{"formula": "Si", "case": "Ni–B complex (Ni_i–B_Si), charge 0, spin 1/2, about Cs symmetry, nucleus: Ni with 1 B at 2.10 Å and 7 Si at 2.44 to 2.77 Å, part of the defect and with the most spin", "xc": "DD-PBE0 on HSE06 geometries", "remark": "not checked against measurements; another electronic state than HSE06's", "⁶¹Ni quadrupole coupling constant [MHz]": 7.11}